Simulation summary

When RbSc21Se30 (C2/m) is calculated with r2SCAN meta-GGA, the share of the equilibrium shape on its main form of face is 77 %, the flatness of the equilibrium shape is 6.65, the elongation of the equilibrium shape is 1 and the formation energy of a 5 nm particle is -1.867 eV per atom.

We ran r2SCAN meta-GGA on YPd6O8 (Fm-3m) and found that its bulk modulus is 157 GPa.

We ran r2SCAN meta-GGA on Nb7C3N6 (P-31m) and found that its bulk modulus is 240 GPa.

When Zr3C2As2(0001) surface (R-3m) is calculated with r2SCAN meta-GGA, the surface energy is 0.02 J/m².

We ran HSE06 hybrid DFT on LiCu7Mo3O16(ClO4) (P1) and found that its density is 4.26 g/cm³.

When InNbO3(0001) surface (R-3) is calculated with r²SCAN+rVV10, the ionization energy is 4.39 eV.

We ran r2SCAN meta-GGA on SrLu2O4 (Pnma) and found that its density is 8.56 g/cm³ and its cohesive energy is 6.75 eV/atom.

We ran r2SCAN meta-GGA on Na2ReO4 (I4/mmm) and found that its shear modulus is 52 GPa and its Young's modulus is 135 GPa.

When HoHI2 (P6_3/mmc) is calculated with HSE06 hybrid DFT (remark: 4f levels left out), the calculated least direct gap is 3.97 eV and the calculated band gap with spin-orbit coupling is 3.49 eV.

When SrTeSe3 (P212121) is calculated with HSE06 hybrid DFT, the calculated band gap is 1.16 eV.

We ran DFT-LDA on BaLuYSn2Se (Pmmn) and found that its volume is 27.5 Å³ per atom.

When Hg35CdO35(O3) (P1) is calculated with HSE06 hybrid DFT, the formation energy is -0.27 eV per atom.

We ran r²SCAN+rVV10 on GdPd15SbSe31 (P1) and found that its density is 6.74 g/cm³, its energy above competing phases is 60 meV/atom and its cohesive energy is 3.65 eV/atom.

We ran r2SCAN meta-GGA on Co2TiGe (Fm-3m) and found that its spin polarisation of the current, negative for the minority spin is 100 %, its lowest plasma frequency of any direction is 2.95 eV, its highest plasma frequency of any direction is 2.95 eV, its resistivity times mean free path is 26.1 10⁻¹⁶ Ω m², its resistivity times mean free path, along the best axis is 26.1 10⁻¹⁶ Ω m² and its resistivity times mean free path, along the worst axis is 26.1 10⁻¹⁶ Ω m².

We ran r²SCAN+rVV10 on LiPt2Al(111) surface (Fm-3m) and found that its surface energy is 1.79 J/m².

We ran HSE06 hybrid DFT on ZrIrAl (P6_3/mcm) and found that its volume is 16.6 Å³ per atom.

We ran r²SCAN+rVV10 on alumina (R-3m) and found that its formation energy is -3.12 eV per atom. In the lab, Al2O3 (phase not stated) shows a formation enthalpy of -1676 kJ/mol (298.15 K).

We ran r²SCAN+rVV10 on PbIn4Te3 (I4/mcm) and found that its volume is 30.7 Å³ per atom.

When NaThMg2P2N (P4/nmm) is calculated with r²SCAN+rVV10, the mean surface energy of the equilibrium shape is 0.71 J/m², the share of the equilibrium shape on its main form of face is 59 %, the flatness of the equilibrium shape is 2.58, the elongation of the equilibrium shape is 1, the sphericity of the equilibrium shape is 0.78 and the formation energy of a 5 nm particle is -1.045 eV per atom.

We ran r²SCAN+rVV10 on Rb4CaCl6 (R-3c) and found that its volume is 31.8 Å³ per atom.

We ran r²SCAN+rVV10 on Va(Th)⁰ in Sr6BeTh6F30 (R-3) and found that its change of the net moment by a vacancy is 0.00 μB.

We ran r²SCAN+rVV10 on Sn2Ge2ClF7 (C2) and found that its density is 4.32 g/cm³ and its cohesive energy is 4.05 eV/atom.

We ran HSE06 hybrid DFT on Ca6La14BeSn7O42 (R3) and found that its magnetic moment is 0.00 μB per atom.

When SbO(AsO4) (P2_12_12_1) is calculated with r²SCAN+rVV10 (remark: or more), the hole mass in the heaviest direction is 50 mₑ.